MACE-MPA-0 (machine-learned potential) predicts that Ru2BiNaO6 (space group No. 123) has a bulk modulus of 162 GPa.